* a-InGaZnO4 at a low density of 4.75 g/cm³, O atom (neighbours Zn at 1.89 Å (which has 4 O), In at 2.07 Å (3 O), In at 2.15 Å (5 O); 2.95 Å from the defect) at an O vacancy holding one H (charge 0; as H on metal; the missing O was bonded to 2 In, 1 Ga and 1 Zn; nearest metals Zn at 2.0 Å, Ga at 2.2 Å, In at 2.6 Å, In at 2.9 Å and Ga at 3.2 Å): HSE06 on r2SCAN geometries (remark: a learned potential made the glass; this form is never the stable one in HSE06) spin-up minus spin-down s-electron count in the atomic PAW sphere 0.008 electrons, l = 1 projected spin population in the atom's PAW augmentation sphere 0.075 electrons